Simulation summary

With DFT (r2SCAN), we obtain for the (10-11) surface of CaAg2S2 [P-3m1] a surface energy γ of 0.39 J m-2.
Calculations on Cu8Ga7SbO16 [C2/m] with r2SCANh yield a formation energy from the elements of -1.41 eV per atom.
With r2SCAN+rVV10, we obtain for SrNiIr [Imma] a modulus of elasticity in shear of 49 GPa and a Young's modulus of elasticity of 131 GPa.
Calculations on orthorhombic CuAlSeS(1 1 0) surface [No. 24] with r2SCAN+rVV10 yield a surface energy γ of 0.68 J m-2.